When monoclinic BC2CsF8 (P2_1/m) is calculated with r²SCAN, the mean Bader basin volume V_Bader of Cs is 36.0 Å^3, the mean Bader basin volume V_Bader of B is 1.6 Å^3, the mean Bader basin volume V_Bader of C is 5.2 Å^3 and the mean Bader basin volume V_Bader of F is 15.8 Å^3. When rhombohedral Np3PaRb3S8 (R-3m) is calculated with r2SCAN+rVV10, the first-neighbor distance r(Pa–S) is 2.75 Å, the first-neighbor distance r(Np–S) is 2.82 Å and the first-neighbor distance r(Rb–S) is 3.35 Å. When monoclinic Cl6FePt (C2/c) is calculated with r2SCAN+U+rVV10 shifted to the HSE06 gap, the refractive index n for 589 nm light polarised at 36° to the c axis is 2.32, the real part of the refractive index at 589 nm with the electric field 36° off the a axis is 2.39 and the refractive index along the b axis at 589 nm is 2.48. When Sr2MgIn3Ga4 (P-4m2) is calculated with r²SCAN, the mean imaginary dielectric constant ε₂ due to interband transitions at wavelengths of 800 to 2500 nm is 25. When monoclinic Ag3KPo2 (C2/m) is calculated with r2SCAN+rVV10, the n(K 3p) per atom summed over filled states is 6.0, the K 3p-band center vs. E_F (occupied states) is -14.88 eV, the n(Ag 4d) per atom summed over filled states is 9.9, the Ag 4d-band center vs. E_F (occupied states) is -4.50 eV, the n(Po 6p) per atom summed over filled states is 4.8 and the Po 6p-band center vs. E_F (occupied states) is -2.54 eV. We ran r²SCAN on Cm (Fm-3m) and found that its heat of formation with spin-orbit effects included is -0.011 eV/atom and its DOS at the Fermi level (SOC included) is 1.01 per eV per atom. When orthorhombic AlGaLaY (Amm2) is calculated with r²SCAN, the density of states at the Fermi energy is 0.64 per eV per atom. We ran r²SCAN on orthorhombic Nb6Ru5Ta (Cmmm) and found that its orbital-resolved DOS at E_F for Ta 5d (eV⁻¹ per Ta atom) is 0.23, its orbital-resolved DOS at E_F for Nb 4d (eV⁻¹ per Nb atom) is 0.99 and its orbital-resolved DOS at E_F for Ru 4d (eV⁻¹ per Ru atom) is 0.85. We ran r2SCAN+rVV10 on La6As2SeS3 (C2/m) and found that its density of states at the Fermi energy is 0.41 per eV per atom. We ran r²SCAN on rhombohedral NiSi64 (R-3m) and found that its mean Bader basin volume V_Bader of Ni is 13.8 Å^3 and its mean Bader basin volume V_Bader of Si is 20.0 Å^3. We ran r²SCAN on cubic CrMo (Pm-3m) and found that its volume per atom is 13.7 Å³ per atom. We ran r²SCAN on orthorhombic CaPd2Zn10 (Fmmm) and found that its hyperbolic window width is 0.00 eV and its mean imaginary dielectric constant ε₂ due to interband transitions at wavelengths of 800 to 2500 nm is 58.